Calculated properties

Crystal & Case & Theory & Remark & ΔE_B(Ga 2p3/2) relative to the substrate line [eV] & Initial-state contribution to the Ga 2p3/2 core-level shift relative to the substrate peak [eV] & Ga 2p3/2 core-level shift from the substrate line (final-state part only) [eV] \\
\hline
amorphous InGaZnO4 surface at a coverage of 6.9 OH per nm² & surface Ga atom (bonded to 4 O, and to O of the adsorbate; 2.7 Å below the adsorbate-free surface's top heavy atom) beside the adsorbed product of the step O-MoO2Cl* + H2O → O-MoO2(OH)* + HCl (earlier: MoO2Cl2 binds at O-H and loses Cl as HCl), coverage 0.86 × 10¹⁴ cm⁻² & r2SCAN ΔSCF on r2SCAN+rVV10 geometries & its lab check passed, but had no case like this; one small patch, and a learned potential made the glass; the surface is metastable, as it has a lower form; the product may have lower forms & 0.41 & 0.12 & 0.29 \\